formula & case & functional & remark & ground-state partial charge on Pd from Bader analysis [e] & QTAIM charge of Pd in the presence of the core hole, including the hole's charge [e] \\
\hline
clean (111) surface of palladium & surface Pd atom (bonded to 9 Pd, and to 2 C of the adsorbate; 0.1 Å above the adsorbate-free surface's top heavy atom; one of 2 alike) beside reacted MgCp2 (split into C5H5Mg (on Pd) and C5H5 (on Pd)), θ = 0.95 nm⁻² & r²SCAN on r²SCAN+rVV10 geometries & other products may be lower & 0.08 & 0.24 \\